compound	symmetry	system	functional	remark	magnetic moment per atom [μ_B/atom]
cobalt difluoride (CoF2)	P42/mnm	-1.2% biaxial strain in the (001) plane	PBE+U	-	0.00
B2 CuTi	Pm-3m	-	DFT-LDA	-	0.38
CoRh	P-6m2	-	rSCAN	-	1.37
MnCdO2	R-3m	+0.75% biaxial strain in the (0001) plane	DFT (PBE)	not the ground state	1.24
Al2FeLa3O9	P4/mmm	-	DFT-LDA	doubtful: the k-mesh, or the interpolation on it, may be too coarse	0.17
FeMnP2Te6	-	isolated sheet	DFT (PBEsol)	-	0.49
SnMoS2Se2	P3m1	on the lattice of ZrSnS2Se2	DFT-LDA	-	0.00
K2NiF4	I4/mmm	-	rSCAN	not the ground state	0.29
TiVO4	P21/c	-1.5% biaxial strain in the (001) plane, other dimensions held	r2SCAN meta-GGA	-	0.17
ZrNbTi2O8	C222	+0.8% biaxial strain in the (010) plane	DFT-LDA	-	0.00
MnLaPS	P4/nmm	-	RPBE	-	0.43
MgCuO2	Pm	-	PBE+U	-	0.25